Computed values

- amorphous InGaZnO4 of low density (5.53 g/cm³), Ga atom (bonded to 4 O; 2.07 Å from the defect) at an O vacancy (charge +2; the missing O was bonded to 3 In and 1 Ga; nearest metals Ga at 2.1 Å, In at 2.3 Å, In at 2.6 Å, In at 2.6 Å and Ga at 3.3 Å): LAK on r2SCAN geometries (remark: such values missed their lab check; a learned potential made the glass; includes a lasting rearrangement of the glass) ⁷¹Ga C_Q 24.0 MHz
- amorphous In-Ga-Zn oxide (In:Ga:Zn = 1:3:6), Ga atom (neighbours O at 1.82, 1.84 and 1.86 Å; H at 1.67 Å; nearest metal Zn at 2.96 Å; 1.67 Å from the defect) at an O vacancy holding one H (charge -1; as H on metal; the missing O was bonded to 1 In, 1 Ga and 2 Zn; nearest metals Ga at 1.9 Å, Zn at 2.0 Å, Zn at 2.3 Å, In at 2.9 Å and Zn at 3.5 Å): HSE06 on r2SCAN geometries (remark: such values missed their lab check; a learned potential made the glass; it may ionize in a larger cell; metals trap two of the electrons, and in HSE06 such forms are almost never as stable as charge +1) ⁷¹Ga C_Q 24.5 MHz, η (EFG) 0.10
- amorphous indium gallium zinc oxide with an atomic ratio of In:Ga:Zn = 1:2:1, Ga atom (neighbours O at 1.83, 1.83 and 1.85 Å; H at 1.64 Å; nearest metal In at 3.09 Å; 1.64 Å from the defect) at an O vacancy holding one H (charge +1; as H on metal; the missing O was bonded to 1 In, 1 Ga and 1 Zn; nearest metals Ga at 1.7 Å, Zn at 1.9 Å, In at 2.9 Å, Zn at 3.5 Å and Ga at 3.5 Å): LAK on r2SCAN geometries (remark: such values missed their lab check; a learned potential made the glass; includes a lasting rearrangement of the glass) ⁷¹Ga C_Q 3.7 MHz, η (EFG) 0.52
- amorphous Ga-Zn oxide (Ga:Zn = 1:5), Ga atom (bonded to 4 O; 3.11 Å from the defect) at an O vacancy (charge +2; the missing O was bonded to 4 Zn; nearest metals Zn at 1.9 Å, Zn at 2.4 Å, Zn at 2.7 Å, Zn at 2.8 Å and Ga at 3.1 Å): LAK on r2SCAN geometries (remark: such values missed their lab check; a learned potential made the glass; includes a lasting rearrangement of the glass) ⁷¹Ga C_Q -17.3 MHz